Computed values

tetragonal B2 Ir5 Mg2 Ni1 [P4/mbm] was studied in r²SCAN (remark: the magnetic order is undecided), where its magnetic moment equals 0.0 Bohr magnetons per atom.

When BaCa(CO3)2 (P21/m) is measured, the density is 3.65 g/cm³ (barytocalcite). Within r²SCAN, barytocalcite BaCa(CO₃)₂ is found to have a calculated density of 3.70 g/cm^3, a decomposition energy (negative if stable) of -3 meV per atom and a crystal binding energy relative to isolated atoms of 6.08 eV per atom.

Within r2SCAN+U, trigonal Ca24 Co5 O36 Rh1 [P3̄] is found to have a bulk modulus B of 124 GPa.

Within r²SCAN, monoclinic Mg1 O3 Zr1 [P2₁/c] is found to have a formation enthalpy of -3.4 eV per atom.

Experimentally, ScBO3 (calcite type, R-3c) has a density of 3.45 g/cm³. Within r²SCAN, ScBO3 [C2/c] is found to have a calculated density of 3.64 g/cm^3, a decomposition energy (negative if stable) of 24 meV per atom and a crystal binding energy relative to isolated atoms of 7.00 eV per atom.

A (101̄7) slab of rhombohedral Pb4 Sb3 [R3̄m] was studied in r2SCAN+rVV10, where its work function Φ equals 4.3 eV.

MnTaO4 [I41md] was studied in HSE, where its atomic volume equals 11 Å³/atom.

Within r²SCAN, a (001) slab of tetragonal Ga1 Zn2 Zr1 [P4/mmm] is found to have an E_surf of 1.6 J m-2.

tetragonal Ag2 Ge1 Hg1 S4 [I4̄2m] was studied in HSE, where its computed minimum direct band gap equals 1.23 eV.

Within r2SCAN+rVV10, ScIn3S6 [R-3] (no spin) is found to have a calculated density of 4.44 g/cm^3 and a crystal binding energy relative to isolated atoms of 4.16 eV per atom.

Within r²SCAN, the neutral oxygen vacancy in triclinic B2 Ba1 Ge2 Na4 O30 Si10 [P1̄] is found to have a ΔM_tot per vacancy of 0.00 μ_B.

monoclinic Rb2 S3 Si1 [C2/m] was studied in r2SCAN+rVV10, where its dimensionless Fröhlich parameter α (electrons) equals 4.06, its binding energy of the large electron polaron equals 95.9 meV, its effective mass of the large electron polaron equals 2.901 m_e, its Fröhlich αh equals 5.62, its zero-frequency permittivity ε(0) used in polaron modelling equals 6.5 and its mean longitudinal optical phonon energy ħω_LO equals 23 meV.

monoclinic K1 Na1 O3 Ti1 [C2/c] was studied in HSE, where its atomic volume equals 14 Å³/atom.

Zr4FePt [I422] was studied in r²SCAN, where its E_surf for the lowest-energy termination of the most easily formed face equals 1.81 J m-2.

Within r²SCAN, a (101̄0) slab of hexagonal Al1 Ca3 Na3 Sb4 [P6₃mc] (remark: on (10−10), C next to Ca and Na, H to Ca, Na and Sb) is found to have an Ea(CH₄* dissociation, r2SCAN) of 1.50 eV, a r²SCAN barrier height Eb for dissociative chemisorption of gaseous CH₄ of 1.299 eV and a r2SCAN TS energy for CH₄ dissociation relative to the gas-phase molecule and clean surface of 1.30 eV.

rhombohedral Mg3 O6 Te1 [R3̄] was studied in the study of doping limits (r2SCAN, against HSE06's band edges), where its CBM energy minus n-type Fermi-level pinning energy equals 0.55 eV and its p-type doping limit relative to the valence band maximum equals 1.10 eV.

Within DD-r2SCANH with spin-orbit coupling, tetragonal ordered Mg₀.₅Cd₀.₅S [P4̄m2] is found to have a computed E_gap of 3.9 eV.

Within the study of a defect (r2SCAN+rVV10, against HSE06's band edges), a sodium interstitial defect in cubic ordered Cd₀.₈₇₅Zn₀.₁₂₅Te [F4̄3m] is found to have a defect formation enthalpy at mid-gap EF under the growth conditions most favourable to the defect of 0.22 eV and an interstitial E_f at EF = Eg/2 (elemental chemical potential) of -0.98 eV.

Within r2SCAN+rVV10, orthorhombic Br1 N1 Zn2 [Pna2₁] is found to have a formation enthalpy of -0.5 eV per atom.

monoclinic Cl2 F1 Tb1 [C2/c] was studied in GGA-PBEsol, where its energy to promote an f electron to empty band states (Hubbard-I limit) equals 4.9 eV.

Within r2SCAN, with the LDA for the positron, unrelaxed, tetragonal Er1 Pt2 Si2 [I4/mmm] (vacancy: Pt) (remark: may be much too long) is found to have a platinum vacancy positron lifetime of 222 ps.

Within r²SCAN, tetragonal O4 Pd2 Th1 [I4₁/a] is found to have a calculated density of 9.44 g/cm^3, a decomposition energy (negative if stable) of 62 meV per atom and a crystal binding energy relative to isolated atoms of 5.71 eV per atom.

x-Ca2SiO4 [P21/c] was studied in HSE, where its computed E_gap equals 6.1 eV.

Y2SnTe [I41/amd] was studied in r2SCAN+rVV10, where its magnetic moment equals 0.0 Bohr magnetons per atom.